cobalt pyroborate (Co$_2$B$_2$O$_5$) in P$\bar{1}$, Al incorporated on the Co sublattice (Al$_{\mathrm{Co}}$) (site 2 of 2), substituted fraction x = 1/8 by PBEsol => total magnetic moment per cell 20 μ_B, max. atomic spin moment m$_s$ 2.473 μ_B
GaAlB$_2$N$_4$ in P3m1, Pb incorporated on the Ga sublattice (Pb$_{\mathrm{Ga}}$) (site 2 of 2), Pb doping level: 12.5% by r2SCAN => total magnetic moment per cell 1 μ_B, max. atomic spin moment m$_s$ 0.304 μ_B
InGeI$_3$ in Cmcm, neutral I vacancy defect (Vac$_{\mathrm{I}}$) (site 2 of 2), 30-atom host supercell by TASK (remark: doubtful) => total magnetic moment per cell 1 μ_B
Rb$_2$KRhCl$_6$ in P$\bar{3}$m1, neutral Cl vacancy defect (Vac$_{\mathrm{Cl}}$), 30-atom host supercell by r2SCAN+D3(BJ)-ATM => total magnetic moment per cell 1 μ_B, max. atomic spin moment m$_s$ 0.719 μ_B
CaFe$_2$BiO$_6$ in R3, Ru incorporated on the Fe sublattice (Ru$_{\mathrm{Fe}}$) (site 2 of 2), substituted fraction x = 1/8 by r2SCAN (remark: doubtful: the smearing may have much effect on the result) => total magnetic moment per cell 35.93 μ_B
LaFe$_3$Ge$_2$ in P6$_3$/mmc, neutral O at an interstitial site (O$_{\mathrm{i}}$), 36-atom host supercell by HSE12 (remark: doubtful) => total magnetic moment per cell 49.28 μ_B
titanium trisulfide (TiS$_3$) in P2$_1$/m, Re incorporated on the Ti sublattice (Re$_{\mathrm{Ti}}$), substituted fraction x = 1/8 by rVV10 (remark: doubtful) => total magnetic moment per cell 0.111 μ_B, max. atomic spin moment m$_s$ 0.027 μ_B
Mg$_4$Zn$_3$O$_7$ in R3, Ag incorporated on the Zn sublattice (Ag$_{\mathrm{Zn}}$), substituted fraction x = 1/6 by PBEsol => total magnetic moment per cell 0.999 μ_B, max. atomic spin moment m$_s$ 0.382 μ_B
MnRh$_2$In in Fm$\bar{3}$m, Pb incorporated on the In sublattice (Pb$_{\mathrm{In}}$), substituted fraction x = 1/8 by r2SCAN (remark: not the ground state; doubtful) => total magnetic moment per cell 37.18 μ_B
calcium fluoride (CaF$_2$) in Fm$\bar{3}$m, W incorporated on the Ca sublattice (W$_{\mathrm{Ca}}$), substituted fraction x = 1/8 by vdW-DF2 => total magnetic moment per cell 4 μ_B, max. atomic spin moment m$_s$ 3.026 μ_B
H$_2$Ti$_6$O$_{13}$ in C2/m, neutral H vacancy defect (Vac$_{\mathrm{H}}$), 42-atom host supercell by r2SCAN+D3(BJ) => total magnetic moment per cell 1 μ_B, max. atomic spin moment m$_s$ 0.706 μ_B
InAl5As5Sb in Cm, neutral Al vacancy (site 4 of 5), 36-atom cell by HISS (remark: doubtful) => total magnetic moment per cell 1 μ_B, max. atomic spin moment m$_s$ 0.203 μ_B